Simulation summary

- 2H-barium cobaltite (P6_3/mmc, hexagonal), +1% biaxial strain parallel to (0001): PBE+rVV10L net spin moment 0.20 μ_B/atom
- Co2PtNiGe8 (C2/m, monoclinic), +0.8% biaxial strain parallel to (001): r2SCAN distance from Pt to its farthest first-shell neighbor 2.620 Å, ε_⊥ (normal to the (001) plane) -0.882 %